Formula & Case & Theory & Remark & Initial-state contribution to the O 1s XPS shift relative to O bonded to H and O in the isolated H2O2 molecule [eV] \\
\hline
clean (10-10) surface of GaN & O atom (in HO2; bonded to H and O, and to Ga of the surface; donating an H bond to N) of reacted H2O2 (split into HO2 (on Ga) and H (on N)), 1.01 nm⁻² coverage & r2SCAN ΔSCF on r2SCAN+rVV10 geometries & not checked against measurements; other products may be lower & 1.04 \\